First-principles data

lithium niobate-type magnesium titanium trioxide, As atom occupying a Ti lattice site (As_Ti), 1 in 8
functional: rMS-RPBEl
total spin moment ms of the cell: 1 μ_B
largest atomic spin magnetic moment: 0.260 μ_B